Computed values

KBaHgBi (space group F-43m, #216) by AFQMC → cohesive energy per atom 2.161 eV/atom
zinc germanium phosphide (space group C2, #5) by AFQMC → cohesive energy per atom 3.330 eV/atom